Within DFT (PBEsol), CuSnBi (P6₃mc) (at 4 GPa) is found to have a density of electronic states g(E) within roughly 0.2 eV on either side of the Fermi level of 0.424 states/eV per atom.

Ga₃AlNAs₃ (Pm) (-0.5% (001) biaxial strain) was studied in GFN1-xTB (tight binding) (remark: without LO-TO splitting), where its ω_max(Γ) equals 384 1/cm.

Within hybrid DFT (HSE06), Hf₂TaV₃N₆ (R32) (using the Hf₂TaNb₃N₆ cell parameters) is found to have a calculated electronic band gap of 0.0 eV.

Within rev-vdW-DF2, tin tetrabromide (I-42m) (remark: without LO-TO splitting) is found to have an ω_max(Γ) of 255 1/cm.

In₂GaPAs₂ (Cm) was studied in DFT (r2SCAN), where its lattice parameter a equals 7.215 angstrom, its b-axis lattice constant equals 4.171 angstrom, its lattice parameter c equals 10.23 angstrom, its volumetric mass density equals 5.177 g cm⁻³, its average nearest-neighbor distance equals 2.513 angstrom and its average nearest-neighbor distance around Ga (CN = 4) equals 2.505 angstrom.

MgHfZrPd (P4mm) was studied in PET-OMat-S (machine-learned potential), where its lowest optical phonon frequency at Γ (imaginary shown as negative) equals 110.9 1/cm.

Within PET-OMat-S (machine-learned potential), HfCdGa₂ (P4/mmm) is found to have a ΔE_f of -0.3 eV/atom.

Rb₂HgF₅ (P4/mmm) was studied in DFT (r2SCAN), where its density of electronic states g(E) within roughly 0.2 eV on either side of the Fermi level equals 0.684 states/eV per atom.

Within AM05, MoPd₃ (I4/mmm) (remark: without LO-TO splitting) is found to have an ω_max(Γ) of 226 1/cm.

Within r2SCAN+SOC, Ta6C5 (C2/m) (-1% biaxial strain in the (001) plane) is found to have a density of electronic states g(E) within roughly 0.4 eV on either side of the Fermi level of 0.308 states/eV per atom, a ΔE vs. the undeformed cell of 4.089 meV per atom and a mean in-plane normal stress in the tension-positive convention of -5.545 GPa.

ZrMo2O8 (Pmn21) (+1% uniaxial strain along [010]) was studied in DFT (r2SCAN), where its ΔE vs. the undeformed cell equals 0.227 meV per atom and its σ_uniaxial (tensile > 0) equals 0.402 GPa.

Within PET-OMat-S (machine-learned potential), TiMo2Ga (P4/mmm) is found to have a lowest optical phonon frequency at Γ (imaginary shown as negative) of 178.7 1/cm.

GaB2As3 (I-4m2) was studied in SCAN0, where its calculated electronic band gap equals 2.0 eV.

Within AM05, rock-salt zirconium nitride (Fm-3m) (+4.5% [001]/[110] shear strain) is found to have a lowest optical phonon frequency at Γ (imaginary shown as negative) of 490.6 1/cm.

Within DFT (r2SCAN), ScPt₅Al₂ (I4/mmm) is found to have a bulk modulus of 210 GPa.

Fe₂Zn₂OTe₃ (C222) was studied in DFT (PBEsol), where its net magnetization equals 0.0 μ_B/atom.

Ta₂CrTiMn₂ (C2/m) was studied in PET-OMat-S (machine-learned potential) (remark: without LO-TO splitting), where its ω_max(Γ) equals 410 1/cm.

V₂ZnN (R-3m) (using the Ti₂ZnN cell parameters) was studied in DFT (r2SCAN), where its room-temperature resistivity equals 40 μΩ-cm.

Ge₃O₄ (P2₁/c) was studied in GLLB-SC, where its calculated electronic band gap equals 3.9 eV.

ordered AgI₀.₅Cl₀.₅ (P4/mmm) was studied in DFT (r2SCAN) (remark: doubtful: the cell and its end members may not have kept one structure), where its formation energy referenced to the Fm-3m phases of AgCl and AgI equals 24.77 meV per atom.

Within vdW-DF2, TaW₆ (R-3m) is found to have a cell volume per atom of 17 Å³ per atom.

Ag2InAlO2Se2 (P1) was studied in optPBE-vdW, where its cell volume per atom equals 20 Å³ per atom.

Within WC, Ag2FeBr4 (Cmmm) is found to have a net magnetization of 0.6 μ_B/atom.

Within r2SCAN+SOC, Sc3Sb2Se (Immm) (-1.2% uniaxial strain along [100]) is found to have a density of electronic states g(E) within roughly 0.2 eV on either side of the Fermi level of 0.367 states/eV per atom, a ΔE vs. the undeformed cell of 1.024 meV per atom and a σ_uniaxial (tensile > 0) of -1.204 GPa.